Computed values

Calculations on Si3Ge2Sn (I-4m2) with DFT (LDA) (remark: doubtful: the gap is so narrow that the bands may be crossed or inverted) yield a calculated electronic band gap of 0.13 eV.
With HISS+SOC, we obtain for a neutral Se vacancy (next to 1 Cd and 3 Mg) in Mg2Cd2Se3Te (Cm) (32-atom cell) a calculated widest DOS gap near the Fermi level E_F of 2.485 eV and a calculated energy of the lowest unoccupied state relative to the highest occupied state of 2.485 eV.
Calculations on Ni5AsTeSe (Cmcm) with r2SCAN+D3(BJ) yield a mean density of states in a window of roughly ±0.4 eV centred on E_F of 0.695 states/eV per atom and a ΔH_mix relative to Ni5AsTe2 (I4/mmm) and Ni5AsSe2 (I4/mmm) of 1.226 meV atom⁻¹.
With DFT-r2SCAN, we obtain for the neutral K vacancy (site 2 of 2) in Cu2K4AsSb (Amm2) (32-atom host supercell) an average outward displacement of the defect's nearest neighbors of -0.059 Å and a maximum displacement of a host atom from its unrelaxed position of 0.499 Å.
With DFT-HSE06, we obtain for C substituting for B in Sc2Rh5GaB2 (P4/mbm) (1 in 8) a mean density of states in a window of roughly ±0.4 eV centred on E_F of 0.168 states/eV per atom.
With TASK, we obtain for a C dopant on a N site (site 1 of 3) in Ga6InN7 (R3) (substitution level 1/14) a M_tot per cell of 1 μ_B and a maximum local spin moment of 0.296 μ_B.
Calculations on MnFe2Al3 (P4/mmm) with DFT-r2SCAN (remark: doubtful: it relaxed to a cell whose proportions differ from the given one's by over 8%) yield a magnetic moment of 1.25 μB per atom.
With PET-OMat-S (machine-learned potential), we obtain for a Pb dopant on a Zn site in Zn2SiO4 phase II (substitution level 1/8) a substitution energy E_sub of 1.47 eV.
With DFT (LDA), we obtain for the (110) Pt3Rh surface (P4/mmm) (t_film = 5.8 Å) a calculated electronic band gap of 0.00 eV.
With HSEsol, we obtain for Pb substituting for Ti (site 1 of 4) in HfZr2Ti4N7 (R3m) (8.33% Pb) a mean density of states in a window of roughly ±0.4 eV centred on E_F of 0.235 states/eV per atom.
With DFT-PBEsol, we obtain for a neutral Ga-on-Al antisite defect (next to 2 As and 2 P) in Al2Ga2P3As (Pm) (relative to the pure elements, supercell of 32 atoms) an E_form of 0.29 eV.
Calculations on the neutral Nb vacancy (site 7 of 7) in Rh3Nb13 (Amm2) (32-atom host supercell) with r2SCAN+D3(BJ)-ATM yield a mean density of states in a window of roughly ±0.4 eV centred on E_F of 0.860 states/eV per atom.
With DFT-PBEsol, we obtain for a (001)-oriented slab of CoFe2 (t_film ≈ 12 Å, surface ∥ parent {110}_cubic, outermost Fe → Mn) a ⟨d_NN⟩ of 2.411 Å, a thickness between the outermost atoms of 9.853 Å and a distance from a substituted site to the nearest host atom in the film of 2.410 Å.
With DFT-r2SCAN, we obtain for the (010) SnAg5 surface (Cmmm) (t_film = 6.0 Å) a WF of 4.10 eV.
With DFT-r2SCAN, we obtain for NiCoLa (P-6m2) a lattice parameter along the a axis of 3.974 Å and a lattice parameter c of 4.100 Å.
Calculations on GaZnIrFe2RuTi2 (I2_12_12_1) with DFT-r2SCAN (remark: doubtful: it includes the strain energy of another functional's geometry) yield a ΔH_mix relative to Ti2RuFe2IrGa2 (P-4m2) and Ti2RuFe2IrZn2 (P-4m2) of 4.665 meV atom⁻¹.
With PET-OMat-S (machine-learned potential), we obtain for a Fe dopant on a Cu site in AlCuNiZr (F-43m) (substitution level 1/8) a substitution energy E_sub of 0.28 eV.
Calculations on Pb6AgZnLa10 (P-31m) with r2SCAN+SOC yield a mean density of states in a window of roughly ±0.4 eV centred on E_F of 1.005 states/eV per atom.
Calculations on the (110) surface of NaSrAs (F-43m) (10.1 Å film) with HISS+SOC yield an ionization potential (IP) of 3.93 eV.
With DFT-PBEsol, we obtain for the (10-10) AgAu5 surface (P-62m) (t_film = 12.9 Å) (remark: doubtful) a mean density of states in a window of roughly ±0.2 eV centred on E_F of 0.264 states/eV per atom.
Calculations on a vanadium dopant on a Cr site in CrBaS3 (P6_3/mmc) (substitution level 1/6) with OFR2 yield a mean density of states in a window of roughly ±0.4 eV centred on E_F of 0.536 states/eV per atom, an electron spin polarization in an energy window around E_F of 46.64 %, a M_tot per cell of 10.21 μ_B and a maximum local spin moment of 2.106 μ_B.
With r2SCANh, we obtain for an O dopant on a F site (6-fold site) in ZnK2F4 (I4/mmm) (substitution level 1/20) a calculated energy of the lowest unoccupied state relative to the highest occupied state of 2.528 eV, a M_tot per cell of 1 μ_B and a maximum local spin moment of 0.846 μ_B.
Calculations on a Sn dopant on an In site in In2CuLiSe4 (I-42m) (substitution level 1/8) with vdW-DF2 yield a calculated energy of the lowest unoccupied state relative to the highest occupied state of 0.000 eV.
Calculations on IrCo3Ni (Cm) with GAM yield a magnetic moment of 1.37 μB per atom.
With DFT-PBEsol, we obtain for the neutral Mo vacancy in MoMnP2 (P6_3/mmc) (relative to the pure elements, supercell of 32 atoms) an E_form of 3.20 eV.
With DFT-r2SCAN, we obtain for the (110) ZnAgTi4 surface (P4/mmm) (t_film = 4.2 Å) a WF of 4.10 eV.
Calculations on a Mo dopant on a Fe site (next to 4 Fe and 8 Ni) in Ni2PdPt2Fe5 (P4mm) (doped with 20% molybdenum) with PBEsol+DMFT yield a largest local d moment surviving at long times in the paramagnet of 2.665 μ_B and a maximum equal-time d-shell moment of 2.854 μ_B.
Calculations on the (100) NbTiO4 surface (Pmma) (t_film = 7.8 Å) with DFT (LDA) yield a magnetic moment of 0.10 μB per atom.
With MS0, we obtain for WNbO5 (P4/nmm) a mean density of states in a window of roughly ±0.4 eV centred on E_F of 0.297 states/eV per atom.
Calculations on Hf3Cr2N5 (I4/mmm) with DFT-HSE06 yield a magnetic moment of 0.64 μB per atom.
Calculations on NiCoRu2Ge4 (Cm) with DFT-HSE06 yield a mean density of states in a window of roughly ±0.2 eV centred on E_F of 0.319 states/eV per atom.
With DFT-HSE06, we obtain for AlGa2Fe6 (C2/m) a magnetic moment of 1.78 μB per atom.